Fe2Cr3O12 [P21/c] / r2SCAN+U+rVV10 / net spin moment 0.00 Bohr magnetons per atom
Y₇AlW₈O₃₂ [Fmm2, #42] / r2SCAN+U / B_0 159 GPa
K3PtO4 [P2/c] / r²SCAN / highest magnetic moment on any atom 0.31 μB / μ_0M_s 0.00 T / energy by which FM order is favored over the best competing order -7.9 meV per magnetic atom
TiFeSi [Ima2], no spin / r2SCAN+rVV10 / theoretical band gap E_g 0.00 eV
GeSeS [P4₂/nmc, #137] / r2SCAN+D4 / ΔH_f -0.33 eV per atom
PdTi₄Te₈ [P3̄m1, #164] / r²SCAN / highest magnetic moment on any atom 1.08 μB / μ_0M_s 0.11 T / unsigned degree of spin polarisation at E_F 21 % / energy by which FM order is favored over the best competing order 9 meV per magnetic atom
Mo3Au2Si6 [I4/mmm], (001) surface / r²SCAN / surface energy σ 1.17 J m⁻²
RbSr₂NCl₂ [P3̄m1, #164] / r2SCAN+rVV10 / B_0 42 GPa
TiC₅₃ [F4̄3m, #216] / HSE06 / ρ_calc 3.63 g/cm^3 / E_compound − E_competing phases 274 meV atom⁻¹
Ti3Mo2Tc2 [Cmcm], (001) surface / r²SCAN / surface energy σ 2.54 J m⁻²
Lu₂MnHf₂N₅ [C2/m, #12] / r²SCAN / net spin moment 0.00 Bohr magnetons per atom
CsTh₂Te₃ [P3̄m1, #164], (011̄2) surface / r²SCAN / surface energy σ 0.36 J m⁻²
Fe₃GaSi₂ [P6/mmm, #191] / r²SCAN / ΔH_f -0.21 eV per atom
NaNbTe₂ [P6̄m2, #187], temperature: 300, doping: 20 / a constant relaxation time in r2SCAN with spin-orbit coupling / Seebeck coefficient at 300 K and an electron concentration of 10²⁰ cm⁻³ in the constant relaxation time approximation -181 uV/K / CRTA Seebeck coefficient α at a p-type carrier density of 10²⁰ cm⁻³ and 300 K 138 uV/K
Li₄Ca₃Ge₂N₆ [C2/m, #12] / r2SCAN+U ΔSCF, scaled to measurement / estimated position of the lowest-energy 4f–5d absorption of trivalent cerium 1.85 eV
Ni7Cu4Zn [P63] / r²SCAN / shear modulus 73 GPa / Young's modulus E 193 GPa
LiAu₂TaO₄ [C2/c, #15] / HSE06 / theoretical band gap E_g 2.14 eV
Ni₂GaSn₂ [P3̄m1, #164], (0001) surface, ISPIN = 1 / r²SCAN / surface energy σ 0.11 J m⁻²
HgCd₃TeS₃ [Cm, #8] / r2SCAN+rVV10 / B_0 56 GPa
Pd₄Pt₂Au₃Bi [Imm2, #44] / r2SCAN+rVV10 / net spin moment 0.00 Bohr magnetons per atom
BaCu₃Ni₄(P₂O₇)₄ [P2, #3] / r2SCAN+U / ΔH_f -2.11 eV per atom
BaSrTiO₄ [Pnma, #62] / an optimally tuned hybrid (PBE-based, with a spin-orbit correction) / theoretical difference between the minimum direct gap and the fundamental gap with the optimally tuned hybrid functional 0.11 eV
LiGa₂SbSe₂ [P6₃mc, #186], temperature: 300, carriers: electrons, doping: 19 / r²SCAN / μ_e (AMSET, 300 K, second-best axis) 332 cm²/(V s) / relative contribution of polar optical phonons to electron scattering in the pure crystal at 300 K 91 % / inverse electron lifetime due to polar phonons in the impurity-free crystal at 300 K 26.6 per ps / AMSET-calculated mobility at 300 K for an electron concentration of 10¹⁹ cm⁻³ 194 cm²/(V s) / electron conductivity σ_n at 300 K (10¹⁹ electrons/cm³, AMSET) 311 S/cm / maximum n-type power factor along the best axis at 300 K (AMSET) 15.2 μW/(cm K²)
SmYO₂Br₂ [Pmma, #51] / DD-r2SCANH (remark: 4f levels left out) / theoretical band gap E_g 6.86 eV
Cu₃O₂(O₂) [C2/c, #15], (100) surface / r2SCAN+U+rVV10 / surface energy σ 1.39 J m⁻²
CaFe2(PO4)2(OH) [Pbam] / r2SCAN+U / theoretical E_g (direct) 0.65 eV
KNbTeO₆ [P4₁, #76] / r²SCAN / shear modulus 83 GPa / Young's modulus E 197 GPa [experimental value: KNbTeO6 (phase not stated): shear modulus 80.6 GPa (ceramic, 298 K), Young's modulus 196 GPa (ceramic, 298 K)]
rhombohedral germanium selenide, Hᵢ defect / the study of a defect (r2SCAN+rVV10, against HSE06's band edges) / defect formation enthalpy at mid-gap E_F under the growth conditions most favourable to the defect 1.58 eV
CdBeTe2 [Pna21], Sb on Te's site / r2SCAN+rVV10, against HSE06's band edges / dopant acceptor ionisation energy from the valence-band edge 0.55 eV / depth ΔE of the deepest defect level from the closer of E_c and E_v 0.55 eV
Mg₄TiPd₅ [Cmmm, #65], (010) surface / r²SCAN / surface energy σ 1.10 J m⁻²
Pd2TlPb3 [Fmm2] / r²SCAN / volume 23.3 Å3/atom
ScMo₂N₄ [Pnnm, #58], V_N⁰ defect, in the nitrogen-rich limit / r²SCAN / energy of formation 1.08 eV